Simulation summary

Formula & Case & Functional & Remark & Cu 2p3/2 BE (vs. EF, one-point calibration to experiment) [eV] & EB(Cu 2p3/2) − EB(substrate Cu 2p3/2) [eV] & Initial-state term of ΔEB(Cu 2p3/2) relative to the substrate line [eV] & Final-state contribution to the Cu 2p3/2 core-level shift relative to the substrate peak [eV] \\
\hline
bare Cu(111) & surface Cu atom (bonded to 9 Cu, and to Al of the adsorbate; level with the adsorbate-free surface's top heavy atom) beside intact adsorbed AlH3(NMe3), coverage 1.14 per nm² & r2SCAN ΔSCF on r2SCAN+rVV10 geometries & its lab check passed, but had no case like this; at best metastable, as a reacted form is lower & 932.72 & -0.09 & -0.21 & 0.12 \\